gaseous Os(OH) (name: hydroxoosmium) was studied in CCSD(T)//ωB97X-D3(BJ) (remark: not checked against measurements), where its adiabatic ionization energy (AIE) equals 8.41 eV, its vertical EA equals 1.00 eV, its EA (adiabatic) equals 1.24 eV and its anion vertical electron detachment energy (VEDE) equals 1.57 eV.
gaseous Cr(CO)6 (name: hexacarbonylchromium) was studied in PBE0-D3(BJ)//ωB97X-D3(BJ) (remark: the double hybrid and the other functionals disagree), where its adiabatic ionization energy (AIE) equals 8.28 eV.
Within ωB97M-V//ωB97X-D3(BJ), gaseous RhBr3 (name: rhodium tribromide) (remark: not checked against measurements; a ground state's spin is unsure; the ion may have a lower form) is found to have an adiabatic ionization energy (AIE) of 9.73 eV.
gaseous W (name: tungsten atom) was studied in ωB97M-V//ωB97X-D3(BJ) (remark: not checked against measurements; a ground state's spin is unsure), where its adiabatic ionization energy (AIE) equals 7.57 eV.
Within B2GP-PLYP-D3(BJ)//ωB97X-D3(BJ), gaseous IrH3 (name: iridium trihydride) (remark: not checked against measurements) is found to have an adiabatic ionization energy (AIE) of 8.92 eV, a vertical EA of 0.37 eV, an EA (adiabatic) of 0.83 eV and an anion vertical electron detachment energy (VEDE) of 2.37 eV.
gaseous C2F3O (SMILES F[C]1OC1(F)F) was studied in ωB97M-V//ωB97X-D3(BJ) (remark: not checked against measurements), where its AIE (cation rearranges) equals 7.80 eV.
gaseous YClBr (name: bromochloroyttrium) was studied in ωB97M-V//ωB97X-D3(BJ) (remark: not checked against measurements), where its adiabatic ionization energy (AIE) equals 6.55 eV.
Within r2SCAN-D4//ωB97X-D3(BJ), gaseous C3F8 (name: octafluoropropane) is found to have an adiabatic ionization energy (AIE) of 11.73 eV.
Within CCSD(T)//ωB97X-D3(BJ), gaseous TiCl(OH)2 (name: chlorodihydroxotitanium) (remark: not checked against measurements) is found to have an adiabatic ionization energy (AIE) of 7.93 eV.
gaseous W(CO)2 (name: dicarbonyltungsten) was studied in B2GP-PLYP-D3(BJ)//ωB97X-D3(BJ) (remark: not checked against measurements; a ground state's spin is unsure), where its adiabatic ionization energy (AIE) equals 7.48 eV.
Within CCSD(T)//ωB97X-D3(BJ), gaseous CHBrI (name: bromoiodomethyl radical) is found to have an adiabatic ionization energy (AIE) of 7.90 eV.
Within ωB97M-V//ωB97X-D3(BJ), gaseous CF3N (remark: not checked against measurements) is found to have an AIE (cation rearranges) of 11.07 eV.